Computed values

Ru on Al's site in α-Al2O3 in R-3c (in the growth that favours it most, with chemical potentials relative to the elements of 0 eV for Ru and -5.57 eV for Al) was studied in r2SCAN with HSE06 band edges (remark: not checked against measurements), where its formation energy at the VBM for charge state +2 equals -3.31 eV, its formation energy at the VBM for charge state +1 equals -1.48 eV, its formation energy at the VBM for charge state 0 equals 1.51 eV, its formation energy at the VBM for charge state -1 equals 6.05 eV, its formation energy at the VBM for charge state -2 equals 14.04 eV and its formation energy at the VBM for charge state -3 equals 22.06 eV.
H in an interstitial position adjacent to Fe in an interstitial position in diamond cubic Si (total magnetic moment 2 μB for q = +1 and 3 μB for q = 0, metastable configuration at q = +1) was studied in DD-r2SCAN (remark: such values missed their lab check), where its vertical photoluminescence energy for electron capture at charge +1 equals 0.86 eV, its vertical photoionisation energy for electron release from charge state 0 equals 1.03 eV, its vertical photoluminescence energy for hole capture at charge 0 equals 0.12 eV and its vertical photoionization energy for hole emission from charge state +1 equals 0.28 eV.
Within HSE06 on r2SCAN geometries, an O atom (bonded to 1 In and 2 Zn; to 1 In and 3 Zn without the defect; 2.36 Å from the defect) at an O vacancy (charge +2; the missing O was bonded to 1 Ga and 3 Zn; nearest metals Zn at 2.1 Å, Zn at 2.1 Å, Ga at 2.1 Å, Zn at 2.3 Å and Ga at 3.1 Å) in amorphous-phase InGaZnO4 (remark: such values missed their lab check; a learned potential made the glass) is found to have a C_Q(¹⁷O) of 3.00 MHz.
Within PBEsol, monoclinic (P21/c) HfO2 with Ba on 9.38% of the cation sites and compensating vacancies on 4.69% of the O sites (stress-free, one quasi-random Hf29Ba3O61 cell) (remark: not checked against measurements) is found to have a smallest pseudocubic lattice constant of 5.118 angstrom, a second-longest pseudocubic lattice parameter of 5.225 angstrom and a largest of the three pseudocubic cell lengths of 5.328 angstrom.
Within optB88-vdW//r2SCAN+rVV10, tetrakis(tert-butoxo)hafnium adsorbed on a full inhibitor layer of butanal (bound by butanal → C4H7O* + ½ H2; 3.8 per nm²), less one molecule per cell, on clean (0001) facet of Ru (A = 1.57 nm² per cell) (remark: not checked against measurements; the inhibitors move aside, over an unknown barrier) is found to have an energy of molecular adsorption, with negative values meaning bound of -1.57 eV.
The reaction N-AlMe2* + NH3 → N-AlMe(NH2)* + CH4 (co-reactant's ligand exchange; following N-H* + AlMe3 → N-AlMe2* + CH4; the grafted Al is bonded to one N and two NH2 of the surface) on β-Si3N4 (0001) surface with NH2 and NH densities of 6.0 and 6.0 nm⁻², respectively (A = 1.50 nm² per surface cell) was studied in r2SCAN+rVV10, where its zero-point energy correction to the activation energy from the adsorbed state equals -0.05 eV, its change in the transition-state energy on including ZPE, versus separated reactants equals 0.03 eV, its ZPE correction to the adsorption energy of the unreacted adsorbed state equals 0.08 eV and its zero-point energy correction to the reaction energy from the separated reactants to the separated products equals 0.01 eV.
Within a collision-limit estimate on ωB97M(2)//PBE0-D3(BJ), the gas-phase reaction Y(NH2)3 → Y(NH2)2 + NH2 (remark: not checked against measurements) is found to have a maximum possible log10 k∞ at 200 °C, k∞ in s⁻¹ of -25.7, a maximum possible log10 k∞ at 300 °C, k∞ in s⁻¹ of -18.0 and a maximum possible log10 k∞ at 400 °C, k∞ in s⁻¹ of -12.6.
Within r2SCAN+rVV10, SiHMe3 adsorbed on Si0.5Ge0.5(100)-(2×1), with one H on each dimer atom (coverage 0.82 per nm², intact) (remark: one random arrangement of the alloy) is found to have a shortest nonbonded Si···H distance between adsorbate Si and surface H of 3.08 angstrom.
Within PBE0-D3(BJ)/SMD//B3LYP-D4 with no outer waters, the aqueous conversion of [Al(NO3)(OH)(H2O)4]⁺ (octahedral, singlet, ligand bound by 1 O) to [Al(NO3)(OH)(H2O)3]⁺ (octahedral, singlet, ligand bound by 2 O) (balanced by liquid water; ligand, in any protonation state: nitrate) (remark: not checked against measurements) is found to have a change in standard Gibbs free energy at 25 °C of 10.1 kJ/mol.
Within CCSD(T)//ωB97X-D3(BJ), gaseous AlCl3(AsH3) (name: (arsine)trichloroaluminium) (remark: not checked against measurements; DFT may falsely share the charge between the ion's pieces) is found to have a first adiabatic ionization energy (cation fragmented but still loosely held together) of 9.82 eV.
Within LDA on r2SCAN geometries, the growth-type intrinsic stacking fault (I1) on (0001) in AlN in P6_3mc, #186 (3% out-of-plane tensile strain, with work against the resulting constant stress counted in the energy) is found to have a potential energy offset for electrons across the fault, cation-face side minus anion-face side of -0.202 eV.
Within r2SCAN + T-matrix and Boltzmann transport, Sn incorporated on the As sublattice in zinc-blende GaAs in F-43m, #216 (defects of charge -1 at 1×10²⁰ cm⁻³, 300 K, single-mode relaxation time approximation, no scattering by free electrons or holes) (remark: this method missed its lab check on dopants that give free carriers; the defect's scattering is probably a little low) is found to have a phonon frequency at 50% thermal conductivity accumulation of 1.6 THz and a phonon mean-free-path threshold below which 50% of heat conduction occurs of 190 nm.
Within r2SCAN+rVV10//rev-vdW-DF2, the loss of one H atom from adsorbed CH2C(NH)NH2 to the Ni/Si-terminated NiSi(111) surface, leaving CH2C(N)NH2* and H* (remark: the same calculation in rev-vdW-DF2 missed its lab check) is found to have an activation energy (E_a) relative to the adsorbed reactant state of 1.21 eV.
The basal-plane full screw dislocation in GaN in P6_3mc, #186 (Burgers vector 1/3⟨11-20⟩, line along ⟨11-20⟩, core structure: shuffle set, in the middle of a six-membered ring, dipole array with cores 16 Å apart) was studied in dielectric-dependent r2SCAN hybrid on r2SCAN geometries (remark: not checked against measurements), where its E_core + E_el per unit length of dislocation equals 1.444 eV/Å.
Within r²SCAN, polar o-ZrO2 co-doped with cation-site Sc (12.5%) and anion-site F (6.25%) (zero pressure, one Zr28Sc4O60F4 SQS) is found to have a mean static dielectric constant at fixed strain of 23.9, a static dielectric tensor component ε_11 at fixed strain, with 1 along the long axis a of 20.7, a b-axis static k value at fixed strain of 25.0 and a low-frequency dielectric constant along [001], the polar axis, at constant strain of 26.1.
the NBN adsorbate on Mo(321) was studied in rev-vdW-DF2, where its adsorbate net charge from Bader charge analysis equals -1.67 e, its work function change upon adsorption at one adsorbate per 1.11 nm² equals 0.26 eV and its highest harmonic vibrational frequency of the adsorbate equals 1469 cm⁻¹.